PBEsol run on Co3Pt3NiSn (Amm2) finished: V/N = 13 Å3/atom
PBEsol run on Ta8Co (I4/mmm) finished: C33 = 292.2 GPa, C44 = 67.94 GPa, Hill-averaged Poisson ratio = 0.350, polycrystalline longitudinal elastic wave velocity v_l = 4.308 km/s, transverse wave speed c_T in a polycrystalline solid = 2.068 km/s, Debye temperature Θ_D from the average sound velocity = 270.4 K
rVV10 run on C18H10Br2N2 (P21/c) finished: lowest q = 0 optical phonon frequency ν_opt (minus sign if imaginary) = 31.84 cm-1
r2SCAN run on CdGeBi2 (I-42d) finished: E_form = 0.1 eV per atom
HSE06 run on Ag2SnSiTe4 (P1), +3% axial strain in the [010] direction finished: calculated smallest direct gap = 0.787 eV
PET-MAD-S 1.6 (machine-learned potential) run on In2Ga2Al2SbN5 (C2) finished: VRH shear modulus G = 56.46 GPa, Young's modulus (Voigt–Reuss–Hill average) = 148.1 GPa, Hill-averaged Poisson ratio = 0.311, polycrystalline longitudinal elastic wave velocity v_l = 5.954 km/s, transverse wave speed c_T in a polycrystalline solid = 3.118 km/s, Debye temperature Θ_D from the average sound velocity = 424.4 K
r²SCAN+D4 run on Cd3BiCl3 (Pm) (remark: doubtful: the cells may differ in a second way, such as a distortion that only some of them made, so their differences needn't come from the stated change) finished: CBM effective mass = 0.32 m_e
HSE06+BSE run on n-butane (C4H10), under biaxial strain of -3.6% in the (001) plane finished: binding energy E_b of the lowest-energy direct exciton = 1.824 eV, E_X (lowest bright state) = 7.299 eV, refractive index at 589 nm including excitonic effects = 1.660
r2SCAN run on SrBaHf2O6 (P4/mmm) finished: E_form = -3.7 eV per atom
r2SCAN run on Al7P4Sb3 (R3), (11-20) plane strained biaxially by -3%, remaining dimensions unchanged finished: calculated bandgap energy = 1.3 eV
HSE12 run on BaCaAl4O8 (Pm) finished: E_onset (α = 10 μm⁻¹) = 7.382 eV, reflectance at 589 nm = 7.051 %, index of refraction at 589 nm = 1.723, k (589 nm) = 0.000, index of refraction at 193 nm = 1.940, k (193 nm) = 0.000
PBEsol0 run on Sr2Ca2Bi2Se (I4/mmm), 1 GPa finished: calculated bandgap energy = 1.4 eV
WC run on Co (Fm-3m) finished: calculated bandgap energy = 0.0 eV [experimental value: band gap = 0 eV (A1, metallic, no gap)]
r2SCAN run on wurtzite-derived Mg2PN3, -0.75% axial strain in the [001] direction finished: optical transition energy (median) = 9.985 eV, strain energy per atom = 0.354 meV per atom, axial stress under uniaxial loading (tensile positive) = -1.210 GPa
HSE06+D3 run on C2H3P (Cmc21), at 1.5 GPa (remark: without LO-TO splitting) finished: highest-frequency Γ mode without LO–TO splitting = 3083 cm-1
PBEsol run on GeSi4C2 (R3m) finished: mean density of states in a window of roughly ±0.4 eV centred on E_F = 0.211 states/eV per atom
RPA@r²SCAN run on CuGeO3 (R3c) finished: E_form = -1.3 eV per atom
r²SCAN-L run on A15 Ta3Sn, 6 GPa finished: mean density of states in a window of roughly ±0.2 eV centred on E_F = 1.113 states/eV per atom
r2SCAN run on diyttrium triselenide (R-3) finished: CBM effective mass = 0.80 m_e
MACE-MPA-0 (machine-learned potential) run on K2FeO2F4 (C2/m) (remark: doubtful: it relaxed to a cell whose proportions differ from the given one's by over 8%) finished: V/N = 15 Å3/atom
r2SCAN run on Cs4MgCdSn2 (C2/m), C2/m atomic arrangement with 100% mixed pairs finished: V/N = 47 Å3/atom
r2SCAN run on SrCaNb2O6 (Pmn21), +1.5% uniaxial strain along [010] finished: V/N = 13 Å3/atom
HSE06 run on Ca3ZnO (Pm-3m), +2% biaxial strain in the (110) plane finished: calculated bandgap energy = 0.0 eV
r2SCAN run on Li4IrAuIn2 (P-6m2), constrained to the Mg4IrAuIn2 lattice finished: average nearest-neighbor distance = 2.712 angstrom, avg. NN distance at the Li site (11 neighbors) = 3.010 angstrom
MACE-MPA-0 (machine-learned potential) run on NiIn4Ag (P4/mmm), under biaxial strain of +1.5% in the (001) plane finished: strain energy per atom = 2.014 meV per atom, average of the two in-plane principal stresses (tension taken as positive) = 0.987 GPa
MACE-MPA-0 (machine-learned potential) run on NiGaSe2 (Amm2) finished: incompressibility = 63 GPa
LDA run on Cu7Cd (Fm-3m), constrained to the Cu7In lattice finished: mean density of states in a window of roughly ±0.2 eV centred on E_F = 0.303 states/eV per atom
GW (G0W0 from PBE) run on AlB5N6 (P3m1), 6 GPa finished: calculated smallest direct gap = 6.245 eV
r2SCAN run on Ba3Ga4Ge2 (C2/m), under biaxial strain of +0.75% in the (001) plane finished: mean density of states in a window of roughly ±0.2 eV centred on E_F = 0.386 states/eV per atom, strain energy per atom = 0.841 meV per atom, average of the two in-plane principal stresses (tension taken as positive) = 0.739 GPa
PBEsol run on body-centered cubic elemental tantalum finished: mass per unit volume = 17.02 g/cm^3, average nearest-neighbor distance = 2.841 angstrom, unit cell dimension a = 3.281 angstrom, avg. NN distance at the Ta site (8 neighbors) = 2.841 angstrom [experimental value: density = 16600 kg/m³, or 16.6 g/cm³ (at STP), a = 3.29 Å (bcc, 298 K)]
PET-MAD-S 1.6 (machine-learned potential) run on Na5HCl4 (I4/mmm) finished: C44 = 13.80 GPa, Hill-averaged Poisson ratio = 0.239, polycrystalline longitudinal elastic wave velocity v_l = 4.892 km/s, transverse wave speed c_T in a polycrystalline solid = 2.865 km/s, Debye temperature Θ_D from the average sound velocity = 342.9 K
SevenNet-0 (machine-learned potential) run on MgCd2Zn2O5 (P1) finished: lowest q = 0 optical phonon frequency ν_opt (minus sign if imaginary) = 60.05 cm-1